When CdNaAs (space group Pnma) is calculated with r2SCAN, the calculated least direct gap is 0.10 eV.
We ran HSE06 on Bi2Mn2Ra2O (space group P6_3/mmc) and found that its calculated least direct gap is 1.40 eV.